r2SCAN+rVV10 predicts that the reaction Zn-O + H2O → Zn-OH + H-O of one molecule with one Zn-O bond in glassy ZnSnO3 (at one 1.98 Å bond picked for a low product, with the attacked Zn bonded to 5 O, and the leaving O to 2 Zn and 2 Sn at angles of 94°, 102° and 108° to the bond, with the molecule beside it, before it reacts) (remark: a learned potential made the glass) has a Zn–O distance (attacked atom to leaving atom) of 2.04 Å, a r(Zn_attacked–O_molecule) of 2.76 Å, a separation between the incoming molecule's O and the transferred H of 0.99 Å and a distance between the leaving O and the transferred H of 3.36 Å.